At the level of a mean-field microkinetic model on rev-vdW-DF2 (worse than guessing on published processes), thermal ALD of TiN on N/Ti-terminated TiN(100) using TiCl4, NH3 and H2 in sequence (doses: 10 Pa for 2 s then 100 Pa for 10 s then 100 Pa for 10 s, with 5 s purges) (remark: this model missed its lab check; the model lacks some of a nitride's states, so a lack of growth may be false; whether it grows is reversed if a metal atom can join or leave the film with one halogen; no growth of TiN; that may be false, as this functional puts deposition too far uphill) shows a net N growth per cycle (400 °C) of 0.00 atoms/nm² and a net Ti growth per cycle (400 °C) of 0.00 atoms/nm².